Simulation summary

Al3Y in #194, nitrogen–vacancy defect pair (N_i–V_Al), in a hole beside the vacant site
functional: DFT-PBEsol
remark: not checked against measurements
formation energy relative to that of N's most stable site (extreme Al-rich limit, where a native defect costs no energy): 1.93 eV
formation energy relative to that of N's most stable site (extreme Y-rich limit, where a native defect costs no energy): 0.92 eV
formation energy relative to that of N's most stable site (chemical potentials midway between their two extremes): 1.43 eV